Computed values

According to r2SCAN+rVV10+SOC, the (110) surface of ZrAuZn2 [F-43m] (11.4 Å film) has a work function Φ of 4.40 eV. At the GGA-PBEsol level, a (110) film of MnPd4Cu4 (about 11 Å thick (on the ordered crystal's own axes), with Ag for the outermost Cu) shows a work function Φ of 4.91 eV. At the r2SCAN meta-GGA level, the (110) surface of NdCu2In [Fm-3m] (4.7 Å film) shows a work function Φ of 2.62 eV. According to vdW-DF-C09, the (0001) surface of Mg3La [P63/mmc] (7.9 Å film) has a work function Φ of 2.48 eV.